First-principles data

Compound & Symmetry & Case & Theory & Remark & Result & experiment \\
\hline
Mo1 Nb1 Si6 W1 & Fmm2, no. 42 & - & DFT (r2SCAN) & - & electronic density of states near the Fermi level (within about 0.2 eV) 0.273 states/eV per atom & - \\
Al1 Mg2 Pd2 & Immm, no. 71 & uniaxial strain ε = +1.5% along [001] & hybrid DFT (HSE06) & - & calculated band gap 0.00 eV & - \\
F6 La1 Rh1 & R-3, no. 148 & with the lattice vectors of YRhF6 & DFT (PBEsol) & - & avg. NN distance r_NN 2.010 angstrom; ⟨d⟩ from the La site to its 6 NNs 2.321 angstrom & - \\
HgHf2Ti & P4/mmm & - & DFT (PBEsol) & - & lowest zone-center optical phonon frequency (negative if imaginary) 75.18 1/cm & - \\
W2CuNi & Pmm2 & - & hybrid DFT (HSE06) & - & calculated band gap 0.00 eV & - \\
Fe2 Gd1 & F-43m, no. 216 & - & LDA (VWN) & - & net magnetic moment μ 0.96 μB/atom & Fe2 Gd1 (C15 Laves (MgCu2 type), Fd-3m): saturation moment per atom 1.2 μB \\
Ag1 Cu1 Zr1 & I4mm, no. 107 & - & DFT (r2SCAN) & - & electronic density of states near the Fermi level (within about 0.2 eV) 0.509 states/eV per atom; average band velocity magnitude at E_F 2.761 10⁵ m/s; intraband plasma frequency ω_p (isotropic average) 2.624 eV; free-carrier plasma energy in the ab plane 2.962 eV; ħω_p,c 1.767 eV; direction-averaged resistivity scaling figure of merit (ρ_0λ) 23.90 10⁻¹⁶ Ω m² & - \\
HgMg3S4 & R3m & - & DFT (r2SCAN) & without LO-TO splitting & highest optical phonon frequency at Γ 394 1/cm & - \\
akimotoite (MgSiO3) & R-3, no. 148 & uniaxial [1-100] strain of +1.5%, laterally clamped & DFT (r2SCAN) & - & ΔE vs. the undeformed cell 2.786 meV atom⁻¹; uniaxial stress (tension positive) 6.704 GPa & - \\
Au5 Si1 & P-62m, no. 189 & - & DFT (r2SCAN) & - & electronic density of states near the Fermi level (within about 0.2 eV) 0.349 states/eV per atom; intraband plasma frequency ω_p (isotropic average) 6.815 eV; free-carrier plasma energy in the ab plane 6.566 eV; ħω_p,c 7.289 eV; direction-averaged resistivity scaling figure of merit (ρ_0λ) 10.28 10⁻¹⁶ Ω m²; (ρλ)_ab 10.86 10⁻¹⁶ Ω m² & - \\
Ga1 Ta1 Zr1 & Imma, no. 74 & - & PET-OMAD-S (machine-learned potential) & - & K_0 135 GPa & - \\
Mg2 Na1 P2 Rb1 & P4mm, no. 99 & - & SG4 & - & elastic stiffness coefficient c13 15.10 GPa; elastic stiffness coefficient c33 24.90 GPa; elastic stiffness coefficient c44 10.22 GPa; ν_VRH 0.233; longitudinal sound velocity v_l (polycrystalline) 4.367 km/s; speed of sound (shear waves, polycrystal) 2.577 km/s & - \\
Mo6IrCu & P4/mmm & - & hybrid DFT (HSE06) & - & electronic density of states near the Fermi level (within about 0.2 eV) 0.625 states/eV per atom & - \\
S1 Se1 Sn1 & P2/m, no. 10 & - & r2SCAN+D3(BJ) & - & E_form -0.51 eV per atom & - \\
Pb1 S1 Se3 Sn3 & Amm2, no. 38 & - & LAK & doubtful: it relaxed to a cell whose proportions differ from the given one's by over 8% & calculated band gap 0.63 eV & - \\
Al3 Co1 Ru2 & P4/mmm, no. 123 & - & optB88-vdW & without LO-TO splitting & highest optical phonon frequency at Γ 371 1/cm & - \\